DFT results

rhombohedral BiSbSe₃ [R3m], two-dimensional crystal, 2-layer
functional: HSE06 hybrid DFT
calculated band-gap energy: 0.69 eV